Compound & Space group & Functional & Electrical resistivity at 300 K [μΩ cm] \\
\hline
RuRh$_3$Al$_4$ & #123 & PBEsol & 4.7 \\